{"compound": "TbAsS", "space_group": "Pnma, no. 62", "method": "r²SCAN", "closest As–As contact distance [Å]": 2.53, "first-neighbor distance r(Tb–S) [Å]": 2.80}
{"compound": "SrNiIr", "space_group": "Imma", "method": "r²SCAN", "closest Ir–Ir contact distance [Å]": 2.63, "first-neighbor distance r(Ni–Ir) [Å]": 2.67, "first-neighbor distance r(Sr–Ni) [Å]": 3.09}
{"compound": "Yb₄Ni₁₀Ga₂₁", "space_group": "C2/m, no. 12", "method": "r²SCAN", "first-neighbor distance r(Ni–Ga) [Å]": 2.34, "first-neighbor distance r(Yb–Ga) [Å]": 2.85}
{"compound": "PuBrF", "space_group": "P4/nmm, no. 129", "method": "r²SCAN", "first-neighbor distance r(Pu–F) [Å]": 2.56, "first-neighbor distance r(Pu–Br) [Å]": 3.15}
{"compound": "CsHS₆", "space_group": "P1̄, no. 2", "method": "r²SCAN+rVV10", "first-neighbor distance r(H–S) [Å]": 1.44, "closest S–S contact distance [Å]": 2.04, "first-neighbor distance r(Cs–S) [Å]": 3.53}
{"compound": "C₆H₆I₂N₂O", "space_group": "P1̄, no. 2", "method": "r²SCAN+rVV10", "first-neighbor distance r(H–N) [Å]": 1.01, "first-neighbor distance r(C–H) [Å]": 1.08, "first-neighbor distance r(C–O) [Å]": 1.24, "first-neighbor distance r(C–N) [Å]": 1.33, "closest C–C contact distance [Å]": 1.38, "first-neighbor distance r(N–I) [Å]": 2.38}
{"compound": "Ba₂Ir₂Sn", "space_group": "C2/c, no. 15", "method": "r²SCAN", "closest Ir–Ir contact distance [Å]": 2.51, "first-neighbor distance r(Ir–Sn) [Å]": 2.78, "first-neighbor distance r(Ba–Ir) [Å]": 3.25}
{"compound": "Rh₃Be₅", "space_group": "Cmmm, no. 65", "method": "r²SCAN", "first-neighbor distance r(Rh–Be) [Å]": 2.27, "closest Be–Be contact distance [Å]": 2.32}
{"compound": "Ca₃InN₃", "space_group": "Cmcm, no. 63", "method": "r²SCAN", "first-neighbor distance r(In–N) [Å]": 2.09, "first-neighbor distance r(Ca–N) [Å]": 2.31}
{"compound": "Mn₂FeSnO₆", "space_group": "P1, no. 1", "method": "r²SCAN+U", "first-neighbor distance r(Fe–O) [Å]": 1.92, "first-neighbor distance r(Mn–O) [Å]": 1.94, "first-neighbor distance r(Sn–O) [Å]": 2.01}
{"compound": "CrRuRhGa", "space_group": "F4̄3m, no. 216", "method": "r²SCAN", "first-neighbor distance r(Cr–Rh) [Å]": 2.59, "first-neighbor distance r(Cr–Ru) [Å]": 2.59, "first-neighbor distance r(Ru–Ga) [Å]": 2.59}
{"compound": "LaAu₂Ga₂Sn", "space_group": "P3̄m1, no. 164", "method": "r²SCAN", "first-neighbor distance r(Au–Ga) [Å]": 2.63, "first-neighbor distance r(Au–Sn) [Å]": 3.04, "first-neighbor distance r(La–Ga) [Å]": 3.20}
{"compound": "C₂H₆AuO₂PS₂", "space_group": "P1̄, no. 2", "method": "r²SCAN+rVV10", "first-neighbor distance r(H–C) [Å]": 1.09, "first-neighbor distance r(C–O) [Å]": 1.45, "first-neighbor distance r(P–O) [Å]": 1.57, "first-neighbor distance r(P–S) [Å]": 2.01, "first-neighbor distance r(Au–S) [Å]": 2.30}
{"compound": "Na2Cd3Cl8", "space_group": "C2/m", "method": "r²SCAN+rVV10", "first-neighbor distance r(Cd–Cl) [Å]": 2.58, "first-neighbor distance r(Na–Cl) [Å]": 2.77}
{"compound": "Fr₂LiCeI₆", "space_group": "Fm3̄m, no. 225", "method": "r²SCAN+U", "first-neighbor distance r(Li–I) [Å]": 2.99, "first-neighbor distance r(Ce–I) [Å]": 3.13, "first-neighbor distance r(Fr–I) [Å]": 4.33}
{"compound": "KMgPuBr₆", "space_group": "P3̄1c, no. 163", "method": "r²SCAN+U", "first-neighbor distance r(Mg–Br) [Å]": 2.69, "first-neighbor distance r(Pu–Br) [Å]": 2.89, "first-neighbor distance r(K–Br) [Å]": 3.30}
{"compound": "C12H15NO4", "space_group": "P-1", "method": "r²SCAN+rVV10", "first-neighbor distance r(H–O) [Å]": 1.00, "first-neighbor distance r(C–H) [Å]": 1.08, "first-neighbor distance r(O–N) [Å]": 1.23, "first-neighbor distance r(C–O) [Å]": 1.33, "closest C–C contact distance [Å]": 1.38}
{"compound": "Hf₂MoIr", "space_group": "P4/mmm, no. 123", "method": "r²SCAN", "first-neighbor distance r(Hf–Ir) [Å]": 2.83, "first-neighbor distance r(Hf–Mo) [Å]": 2.83}
{"compound": "Hf₂NbPd₉", "space_group": "P4/mmm, no. 123", "method": "r²SCAN", "first-neighbor distance r(Hf–Pd) [Å]": 2.80, "first-neighbor distance r(Nb–Pd) [Å]": 2.81, "closest Pd–Pd contact distance [Å]": 2.81}
{"compound": "Na₄Ce₃MnS₈", "space_group": "R3̄m, no. 166", "method": "r²SCAN", "first-neighbor distance r(Mn–S) [Å]": 2.72, "first-neighbor distance r(Ce–S) [Å]": 2.80, "first-neighbor distance r(Na–S) [Å]": 2.91}
{"compound": "Ti12GaSn3", "space_group": "Pmmm", "method": "r²SCAN", "closest Ti–Ti contact distance [Å]": 2.47, "first-neighbor distance r(Ti–Ga) [Å]": 2.84, "first-neighbor distance r(Ti–Sn) [Å]": 2.90}
{"compound": "Y3Mn2Ge7", "space_group": "Cmmm", "method": "r²SCAN", "first-neighbor distance r(Mn–Ge) [Å]": 2.35, "first-neighbor distance r(Y–Ge) [Å]": 3.02}
{"compound": "Rb3Mn2Se4", "space_group": "C2/c", "method": "r²SCAN+rVV10", "first-neighbor distance r(Mn–Se) [Å]": 2.48, "first-neighbor distance r(Rb–Se) [Å]": 3.33}
{"compound": "AgBr2Cl6", "space_group": "C2/c", "method": "r²SCAN+rVV10", "closest Cl–Cl contact distance [Å]": 2.06, "first-neighbor distance r(Br–Cl) [Å]": 2.38, "first-neighbor distance r(Ag–Cl) [Å]": 2.46}